DFT results

When titanium chromium carbide (TiCrC₂) in R3m (at the lattice parameters of TiMoC₂) is calculated with DFT-PBEsol, the lowest zone-center optical phonon frequency (negative if imaginary) is 216.8 cm-1.
When LaAsO₄ in I4₁/amd is calculated with DFT-r2SCAN, the lowest zone-center optical phonon frequency (negative if imaginary) is 88.55 cm-1, the average κ_L at room temperature is 9.233 W/mK, the lattice thermal conductivity perpendicular to the c axis at room temperature is 8.048 W/mK, the c-axis lattice thermal conductivity at room temperature is 11.60 W/mK and the κ_l,avg (300 K, no isotope scattering) is 9.243 W/mK.
We ran DFT-HSE06 on the Zr-Ni-Cu-Al compound ZrNiCuAl in F-43m and found that its lowest zone-center optical phonon frequency (negative if imaginary) is 119.4 cm-1.
We ran DFT-HSE06 on CoAu2CuSn2 in Immm (remark: not the ground state; doubtful) and found that its lowest zone-center optical phonon frequency (negative if imaginary) is 48.46 cm-1.
We ran DFT-r2SCAN on In₅P₄Sb in I-4m2 (-3% (001) biaxial strain) and found that its lowest zone-center optical phonon frequency (negative if imaginary) is 35.48 cm-1.
When CaFI in P4/nmm is calculated with DFT-PBEsol, the lowest zone-center optical phonon frequency (negative if imaginary) is 53.37 cm-1, the average electronic part of the relative permittivity is 3.842, the average κ_L at room temperature is 2.951 W/mK, the lattice thermal conductivity perpendicular to the c axis at room temperature is 4.238 W/mK, the c-axis lattice thermal conductivity at room temperature is 0.377 W/mK and the κ_l,avg (300 K, no isotope scattering) is 2.955 W/mK.
We ran SevenNet-0 (machine-learned potential) on the Pt-Nb-V compound Pt₄NbV₃ in I4/mmm and found that its lowest zone-center optical phonon frequency (negative if imaginary) is -94.74 cm-1.
When Ta3TiRh2 in P4mm is calculated with DFT-HSE06, the lowest zone-center optical phonon frequency (negative if imaginary) is 81.78 cm-1.